Computed values

| Formula | Case | Functional | Remark | Shortest C_ads–Mo_surf bond distance [Å] |
|---|---|---|---|---|
| CO2 adsorbed on bare Mo(110) | coverage 0.89 per nm², intact | rev-vdW-DF2 | at best metastable, as a reacted form is lower in r2SCAN+rVV10 | 2.10 |